Computed values

When a phosphorus–yttrium defect pair (PGe–YGe) in α-quartz GeO₂ (charge +1, spin 1/2, about C1 symmetry, nucleus: Ge with 4 O at 1.71 to 1.77 Å, 4.04 Å from the atom with the most spin) is calculated with PBEsol on HSE06 geometries (remark: a lower, rearranged state exists), the ⁷³Ge quadrupolar coupling constant is 25.2 MHz and the site spin magnetisation (Voronoi-cell integration) is 0.000 electrons.